Simulation summary

| Crystal | Symmetry | System | Method | Result |
|---|---|---|---|---|
| Y₄RuNi₃ | P4/mmm | neutral missing Y atom (next to 4 Ni and 4 Ru), 32-atom cell, from the pure elements | PET-OMat-S (machine-learned potential) | formation energy 3.4 eV |
| GaAl₄P₂As₃ | R3m | - | rMGGAC | hole mass (harmonic mean over directions) 0.331 m_e |